With PET-OMAD-S (machine-learned potential), we obtain for GaAgAu<sub>5</sub> (space group P4/mmm, #123) a bulk modulus K of 133 GPa.